DFT results

compound & space group & system & functional & remark & result \\
\hline
Na23Sb7S32 & #5 & element: Na, temperature: 600, vacancies: 2 & PET-MAD corrected by r²SCAN, by classical dynamics & - & log₁₀ of the sodium self-diffusion coefficient (or its upper limit) from molecular dynamics with a DFT-corrected interatomic potential at 600 K with 2% of Na sites vacant -5.10 cm²/s; logarithm of the sodium ion conductivity (or its upper limit) at 600 K with 2% vacancies on the sodium sublattice 0.04 log₁₀ of S/cm; Na diffusion activation energy E_a (2% of Na sites vacant, MD with a DFT-corrected MLIP) 0.17 eV \\
NaCrTiO4 & #14 & - & PET-OMat corrected by r²SCAN, by classical dynamics & an upper limit & log₁₀ of the sodium self-diffusion coefficient (or its upper limit) from molecular dynamics with a DFT-corrected interatomic potential at 600 K with 2% of Na sites vacant -7.83 cm²/s; logarithm of the sodium ion conductivity (or its upper limit) at 600 K with 2% vacancies on the sodium sublattice -3.21 log₁₀ of S/cm \\